First-principles data

* [Ge(C<sub>6</sub>H<sub>4</sub>NO<sub>2</sub>)(OH)<sub>5</sub>]²⁻ in aqueous solution, octahedral, singlet, ligand bound by 1 carboxyl O; ligand, in any protonation state: picolinate: ωB97M-V/SMD//B3LYP-D4 with no outer waters IAO charge on Ge 1.65 e, intrinsic atomic orbital charge on the picolinate ligand -0.75 e, average intrinsic atomic orbital (IAO) charge per OH ligand -0.58 e, max q<sub>IAO</sub>(H) 0.380 e